Simulation summary

r2SCAN predicts that rhombohedral LaPt₄Zn₂Al (No. 166) has an interband part of Im ε(ω) at a photon energy of 0.5 eV of 76, an interband part of Im ε(ω) at a photon energy of 0.75 eV of 55, an interband part of Im ε(ω) at a photon energy of 1 eV of 34, an interband part of Im ε(ω) at a photon energy of 1.25 eV of 30, an interband part of Im ε(ω) at a photon energy of 1.5 eV of 30 and an interband part of Im ε(ω) at a photon energy of 2 eV of 18.
r²SCAN+rVV10 gives tetragonal RuS (No. 129) an interband part of Im ε(ω) at a photon energy of 3 eV of 21 and an interband part of Im ε(ω) at a photon energy of 5 eV of 3.6.